Simulation summary

RPBE gives an individual Cu ad-atom on Cu(100) whose topmost layer has one in four atoms replaced by Ta (remark: not checked against measurements; the adatom is partly embedded, or the surface buckles under it; the added element's arrangement is assumed) a lowest-barrier direction's hop activation energy of 0.429 eV and an exchange-mechanism migration barrier of the adatom at the surface of 0.228 eV.